Simulation summary

Ge4SeS3 [P-1, no. 2] | r2SCAN+D4 | bulk elastic modulus 27 GPa
cobalt mononitride [F-43m, no. 216] | Meep, on r2SCAN+rVV10 | wire-grid polarizer extinction ratio at 193 nm 11.0 dB | WGP transmittance at 193 nm 23 %
Rb6PtGe2O2S6 [P-1] | hybrid DFT (HSE06) | theoretical minimum vertical gap between the valence and conduction bands 3.25 eV | bandgap calculated with spin–orbit coupling (SOC) 3.21 eV
KInTe2 [I4/mcm] | r2SCAN with independent particles and HSE06's gap | difference in optical absorption threshold between polarizations 0.17 eV | electronic contribution to the relative permittivity at the independent-particle level 6.91 | theoretical maximum solar cell efficiency for a film 500 nm thick 8.1 % | α(589 nm) 0.00 per μm
CdHf3N4 [Pm-3m, no. 221] | DFT (r2SCAN) | theoretical bandgap 0.00 eV
CsAsO3 [Pna21], temperature: 300 | Boltzmann equation in r2SCAN | r2SCAN BTE mode-averaged phonon linewidth normalized by frequency at 300 K 58.32 %
tungsten(IV) selenide [P-6m2, no. 187] | r2SCAN+rVV10 | heat of formation -0.61 eV atom⁻¹; vs expt.: WSe2 (P63/mmc): formation enthalpy -185.5 kJ/mol (powder, 298.15 K, fluorine combustion calorimetry)
LiMg8Cu8Sn4Ge4 [F-43m, no. 216] | r2SCAN+rVV10 | volume per atom 17.6 Å^3/atom
Tm3Pt4 [R-3, no. 148] | DFT (r2SCAN) | heat of formation -1.38 eV atom⁻¹
Be2BO2(BO3) [Ima2, no. 46] | DFT (r2SCAN) | aa component of the lattice thermal conductivity tensor at 300 K (BTE with r2SCAN force constants) 9.84 W/(m·K) | lattice thermal conductivity along the b axis at 300 K (BTE, r2SCAN) 18.93 W/(m·K) | lattice thermal conductivity κ_L in the c direction at 300 K from the phonon BTE with the r2SCAN functional 28.47 W/(m·K) | phonon MFP at 50% of cumulative κ_L at 300 K from the Boltzmann transport equation with r2SCAN 28.1 nm | directionally averaged lattice thermal conductivity κ_l at 300 K for a monoisotopic composition (Peierls–Boltzmann equation, r2SCAN) 19.35 W/(m·K) | four-phonon (4ph) share of scattering among the phonons responsible for heat transport at 300 K from the Peierls–Boltzmann equation in r2SCAN 12.0 %
MoRe5B2 [Amm2] | DFT (r2SCAN) | TD-DFT reflectivity R at λ = 58.4 nm 43.0 % | TD-DFT reflectivity R at λ = 30.4 nm 0.51 % | 1/α at 58.4 nm (TDDFT) 4.4 nm | 1/α at 30.4 nm (TDDFT) 22.1 nm
Ta3Os(101) [P4/mmm, no. 123] | DFT (r2SCAN) | surface energy 3.16 J m-2
Sc3O4 [Cmmm], (201) surface | DFT (r2SCAN) | E_vac − E_F 1.45 eV
Dy6UO12 [P21/c] | DFT (r2SCAN) | ρ_calc 8.75 g/cm^3 | E_hull (compound itself excluded from the hull) 47 meV per atom
Li15Mg9Pd11AgSn12 [P3m1, no. 156] | r2SCAN+rVV10 | width of the transparency window above the lowest plasmon 0.15 eV | hyperbolic window width ΔE 0.00 eV | chroma in the L*a*b* color space 61 | L* 56 | CIELAB red–green component 60 | yellowness (b*) -12
KYCd2Te4 [P-3m1, no. 164] | r2SCAN+rVV10 | ρ_calc 5.12 g/cm^3 | E_hull (compound itself excluded from the hull) 35 meV per atom | atomisation energy per atom 3.30 eV atom⁻¹